formula; space group; system; functional; remark; a_iso(¹¹B) [MHz]; b(¹¹B) (A∥ = a + 2b) [MHz]
BN; F-43m, #216; V_{B} center, charge -2, spin 1/2, about C3v symmetry, nucleus: B with 4 N at 1.48 to 1.61 Å, 4.02 Å from the atom with the most spin, mean of 3 alike; HSE06; in a test radical the isotropic part was over 25% off the all-electron value; 0.22; 0.71